First-principles data

Crystal  Symmetry  Method  Calculated band gap E_g [eV]
HgSnF8  Cmmm  HSE06  3.07
Fe2VO4  Cmmm  r2SCAN+U  0.62